DFT results

When Hf3Zr3PdSb2 [#189] (+4.5% equibiaxial strain in (0001), other strain components zero) is calculated with OFR2, the density of states N(E) averaged over approximately EF ± 0.2 eV is 0.564 states/eV per atom, the E_strained − E_unstrained is 75.35 meV/atom and the mean in-plane stress (negative in compression) is 11.57 GPa.
We ran N12-SX on Zr2TiS4Se2 [#156] (ε_[11-20] = +3%, uniaxial) and found that its theoretical minimum direct energy gap is 0.705 eV.